Computed values

## (CH₃)₃CNH₂/Ru(0001)
r²SCAN+rVV10//rev-vdW-DF2 results
remark: the same calculation in rev-vdW-DF2 missed its lab check on binding energies
harmonic free energy of adsorption at 10 Pa (200 °C): -0.36 eV
harmonic free energy of adsorption at 10 Pa (300 °C): -0.10 eV
harmonic free energy of adsorption at 10 Pa (400 °C): 0.16 eV

## MoO3 adsorbed on Mo(110)
optB88-vdW//rev-vdW-DF2 results
remark: the same calculation in rev-vdW-DF2 missed its lab check on binding energies; some starts fell apart, so it may be short-lived
harmonic free energy of adsorption at 10 Pa (200 °C): -4.80 eV
harmonic free energy of adsorption at 10 Pa (300 °C): -4.52 eV
harmonic free energy of adsorption at 10 Pa (400 °C): -4.24 eV

## CH₃C(CH₂)OH/Ni(111)
rev-vdW-DF2 results
remark: this method missed its lab check on binding energies
harmonic free energy of adsorption at 10 Pa (200 °C): 0.15 eV
harmonic free energy of adsorption at 10 Pa (300 °C): 0.42 eV
harmonic free energy of adsorption at 10 Pa (400 °C): 0.69 eV

## P(CH₃)₃/Cu(111)
rev-vdW-DF2 results
remark: this method missed its lab check on binding energies
harmonic free energy of adsorption at 10 Pa (200 °C): -0.21 eV
harmonic free energy of adsorption at 10 Pa (300 °C): 0.03 eV
harmonic free energy of adsorption at 10 Pa (400 °C): 0.28 eV

## Al(CH₃)₃ on Al/Rh-terminated RhAl(110)
r²SCAN+rVV10//rev-vdW-DF2 results
remark: the same calculation in rev-vdW-DF2 missed its lab check on binding energies
harmonic free energy of adsorption at 10 Pa (200 °C): -0.30 eV
harmonic free energy of adsorption at 10 Pa (300 °C): -0.03 eV
harmonic free energy of adsorption at 10 Pa (400 °C): 0.24 eV

## C₆H₆ on Si-terminated C54-TiSi₂(111)
optB88-vdW//rev-vdW-DF2 results
remark: the same calculation in rev-vdW-DF2 missed its lab check on binding energies
harmonic free energy of adsorption at 10 Pa (200 °C): 0.53 eV
harmonic free energy of adsorption at 10 Pa (300 °C): 0.75 eV
harmonic free energy of adsorption at 10 Pa (400 °C): 0.96 eV

## HI adsorbed on Ni/Si-terminated NiSi(010) (axes b < a < c)
r²SCAN+rVV10//rev-vdW-DF2 results
remark: the same calculation in rev-vdW-DF2 missed its lab check on binding energies
harmonic free energy of adsorption at 10 Pa (200 °C): 0.59 eV
harmonic free energy of adsorption at 10 Pa (300 °C): 0.80 eV
harmonic free energy of adsorption at 10 Pa (400 °C): 1.01 eV

## Al(acac)(CH₃)₂ on the Al/Ir-terminated IrAl(110) surface, acac: acetylacetonate
rev-vdW-DF2 results
remark: this method missed its lab check on binding energies; a bond is so stretched that an adsorbate may be little more than its pieces
harmonic free energy of adsorption at 10 Pa (200 °C): -0.13 eV
harmonic free energy of adsorption at 10 Pa (300 °C): 0.25 eV
harmonic free energy of adsorption at 10 Pa (400 °C): 0.62 eV

## C2H2 adsorbed on Ni-terminated δ-Ni2Si(100) (axes b < a < c)
RPBE//rev-vdW-DF2 results
remark: the same calculation in rev-vdW-DF2 missed its lab check on binding energies
harmonic free energy of adsorption at 10 Pa (200 °C): -0.15 eV
harmonic free energy of adsorption at 10 Pa (300 °C): 0.12 eV
harmonic free energy of adsorption at 10 Pa (400 °C): 0.38 eV

## SiClF₃(ads) on NiSi₂(111) with Si termination
rev-vdW-DF2 results
remark: this method missed its lab check on binding energies
harmonic free energy of adsorption at 10 Pa (200 °C): 0.90 eV
harmonic free energy of adsorption at 10 Pa (300 °C): 1.13 eV
harmonic free energy of adsorption at 10 Pa (400 °C): 1.35 eV

## CH₃C(CH₂)CH₃ on CsCl-type RuSi(110) terminated by both Ru and Si
rev-vdW-DF2 results
remark: this method missed its lab check on binding energies
harmonic free energy of adsorption at 10 Pa (200 °C): 0.47 eV
harmonic free energy of adsorption at 10 Pa (300 °C): 0.73 eV
harmonic free energy of adsorption at 10 Pa (400 °C): 0.98 eV

## Al(CH₃)ClF adsorbed on the Al-terminated (110) surface of γ-TiAl
optB88-vdW//rev-vdW-DF2 results
remark: the same calculation in rev-vdW-DF2 missed its lab check on binding energies
harmonic free energy of adsorption at 10 Pa (200 °C): -0.48 eV
harmonic free energy of adsorption at 10 Pa (300 °C): -0.21 eV
harmonic free energy of adsorption at 10 Pa (400 °C): 0.06 eV

## RhH(CO)₄/Rh(111)
rev-vdW-DF2 results
remark: this method missed its lab check on binding energies; a bond is so stretched that an adsorbate may be little more than its pieces; some starts fell apart, so it may be short-lived
harmonic free energy of adsorption at 10 Pa (200 °C): -2.35 eV
harmonic free energy of adsorption at 10 Pa (300 °C): -2.05 eV
harmonic free energy of adsorption at 10 Pa (400 °C): -1.76 eV

## AlI₃ on Al/Ni-terminated NiAl(110)
r²SCAN+rVV10//rev-vdW-DF2 results
remark: the same calculation in rev-vdW-DF2 missed its lab check on binding energies
harmonic free energy of adsorption at 10 Pa (200 °C): -0.89 eV
harmonic free energy of adsorption at 10 Pa (300 °C): -0.63 eV
harmonic free energy of adsorption at 10 Pa (400 °C): -0.37 eV

## HI adsorbate on the mixed molybdenum/nitrogen termination of beta-Mo₂N(001)
rev-vdW-DF2 results
remark: this method missed its lab check on binding energies
harmonic free energy of adsorption at 10 Pa (200 °C): 0.23 eV
harmonic free energy of adsorption at 10 Pa (300 °C): 0.45 eV
harmonic free energy of adsorption at 10 Pa (400 °C): 0.66 eV

## HCN(ads) on RuAl(100) with Al termination
optB88-vdW//rev-vdW-DF2 results
remark: the same calculation in rev-vdW-DF2 missed its lab check on binding energies
harmonic free energy of adsorption at 10 Pa (200 °C): -0.23 eV
harmonic free energy of adsorption at 10 Pa (300 °C): 0.04 eV
harmonic free energy of adsorption at 10 Pa (400 °C): 0.30 eV

## SiH3Br adsorbed on Si-terminated hexagonal MoSi2(10-11)
rev-vdW-DF2 results
remark: this method missed its lab check on binding energies
harmonic free energy of adsorption at 10 Pa (200 °C): 0.72 eV
harmonic free energy of adsorption at 10 Pa (300 °C): 0.94 eV
harmonic free energy of adsorption at 10 Pa (400 °C): 1.16 eV

## AlI(ads) on Al₃Ti(110) with Al termination
RPBE//rev-vdW-DF2 results
remark: the same calculation in rev-vdW-DF2 missed its lab check on binding energies
harmonic free energy of adsorption at 10 Pa (200 °C): -0.63 eV
harmonic free energy of adsorption at 10 Pa (300 °C): -0.39 eV
harmonic free energy of adsorption at 10 Pa (400 °C): -0.15 eV

## AlHBr₂/W(110)
r²SCAN+rVV10//rev-vdW-DF2 results
remark: the same calculation in rev-vdW-DF2 missed its lab check on binding energies; some starts fell apart, so it may be short-lived
harmonic free energy of adsorption at 10 Pa (200 °C): -2.05 eV
harmonic free energy of adsorption at 10 Pa (300 °C): -1.78 eV
harmonic free energy of adsorption at 10 Pa (400 °C): -1.52 eV

## AlHF₂(ads) on Al₃Ta(110) with Al termination
r²SCAN+rVV10//rev-vdW-DF2 results
remark: the same calculation in rev-vdW-DF2 missed its lab check on binding energies
harmonic free energy of adsorption at 10 Pa (200 °C): -1.08 eV
harmonic free energy of adsorption at 10 Pa (300 °C): -0.82 eV
harmonic free energy of adsorption at 10 Pa (400 °C): -0.55 eV

## CH3CH2NHCH3 adsorbed on Ir(111)
optB88-vdW//rev-vdW-DF2 results
remark: the same calculation in rev-vdW-DF2 missed its lab check on binding energies
harmonic free energy of adsorption at 10 Pa (200 °C): -0.23 eV
harmonic free energy of adsorption at 10 Pa (300 °C): 0.04 eV
harmonic free energy of adsorption at 10 Pa (400 °C): 0.31 eV

## MoO₂Cl₂(ads) on Mo₅Si₃(110) with Si termination
rev-vdW-DF2 results
remark: this method missed its lab check on binding energies
harmonic free energy of adsorption at 10 Pa (200 °C): -1.15 eV
harmonic free energy of adsorption at 10 Pa (300 °C): -0.84 eV
harmonic free energy of adsorption at 10 Pa (400 °C): -0.54 eV

## CH₃CHCO/Co(0001)
optB88-vdW//rev-vdW-DF2 results
remark: the same calculation in rev-vdW-DF2 missed its lab check on binding energies
harmonic free energy of adsorption at 10 Pa (200 °C): -0.22 eV
harmonic free energy of adsorption at 10 Pa (300 °C): 0.06 eV
harmonic free energy of adsorption at 10 Pa (400 °C): 0.34 eV

## CH₃OH on Co/Si-terminated CoSi₂(110)
optB88-vdW//rev-vdW-DF2 results
remark: the same calculation in rev-vdW-DF2 missed its lab check on binding energies
harmonic free energy of adsorption at 10 Pa (200 °C): 0.48 eV
harmonic free energy of adsorption at 10 Pa (300 °C): 0.72 eV
harmonic free energy of adsorption at 10 Pa (400 °C): 0.95 eV

## cyclo[C(CH3)CH2CH2CH2CH] adsorbed on Pt(111)
rev-vdW-DF2 results
remark: this method missed its lab check on binding energies
harmonic free energy of adsorption at 10 Pa (200 °C): -0.19 eV
harmonic free energy of adsorption at 10 Pa (300 °C): 0.11 eV
harmonic free energy of adsorption at 10 Pa (400 °C): 0.39 eV

## SiI₃OCH₃(ads) on TaSi₂(10-12) with Si termination
rev-vdW-DF2 results
remark: this method missed its lab check on binding energies
harmonic free energy of adsorption at 10 Pa (200 °C): 0.73 eV
harmonic free energy of adsorption at 10 Pa (300 °C): 1.01 eV
harmonic free energy of adsorption at 10 Pa (400 °C): 1.29 eV

## Al(N(CH3)2)I2 adsorbed on Al-terminated θ-CuAl2(001)
optB88-vdW//rev-vdW-DF2 results
remark: the same calculation in rev-vdW-DF2 missed its lab check on binding energies
harmonic free energy of adsorption at 10 Pa (200 °C): -1.01 eV
harmonic free energy of adsorption at 10 Pa (300 °C): -0.71 eV
harmonic free energy of adsorption at 10 Pa (400 °C): -0.42 eV

## SiF₃I on the Si-terminated PtSi(011) surface (axes b < a < c)
r²SCAN+rVV10//rev-vdW-DF2 results
remark: the same calculation in rev-vdW-DF2 missed its lab check on binding energies
harmonic free energy of adsorption at 10 Pa (200 °C): 0.82 eV
harmonic free energy of adsorption at 10 Pa (300 °C): 1.06 eV
harmonic free energy of adsorption at 10 Pa (400 °C): 1.30 eV

## cyclo[CH₂CH₂CH₂CH₂CH₂]/Mo₃Si(110) adsorption system (Si-terminated surface)
optB88-vdW//rev-vdW-DF2 results
remark: the same calculation in rev-vdW-DF2 missed its lab check on binding energies
harmonic free energy of adsorption at 10 Pa (200 °C): 0.60 eV
harmonic free energy of adsorption at 10 Pa (300 °C): 0.83 eV
harmonic free energy of adsorption at 10 Pa (400 °C): 1.06 eV

## c-CH₂CH₂CH₂CHCH on Al₃Sc(111) with mixed Al/Sc termination
optB88-vdW//rev-vdW-DF2 results
remark: the same calculation in rev-vdW-DF2 missed its lab check on binding energies
harmonic free energy of adsorption at 10 Pa (200 °C): 0.47 eV
harmonic free energy of adsorption at 10 Pa (300 °C): 0.74 eV
harmonic free energy of adsorption at 10 Pa (400 °C): 1.02 eV

## H₂O adsorbed on Si-terminated MnP-type RhSi(011) (axes b < a < c)
rev-vdW-DF2 results
remark: this method missed its lab check on binding energies
harmonic free energy of adsorption at 10 Pa (200 °C): 0.45 eV
harmonic free energy of adsorption at 10 Pa (300 °C): 0.67 eV
harmonic free energy of adsorption at 10 Pa (400 °C): 0.89 eV

## NbBr5 adsorbed on Si-terminated NbSi2(10-12)
RPBE//rev-vdW-DF2 results
remark: the same calculation in rev-vdW-DF2 missed its lab check on binding energies; some starts fell apart, so it may be short-lived
harmonic free energy of adsorption at 10 Pa (200 °C): 0.36 eV
harmonic free energy of adsorption at 10 Pa (300 °C): 0.65 eV
harmonic free energy of adsorption at 10 Pa (400 °C): 0.93 eV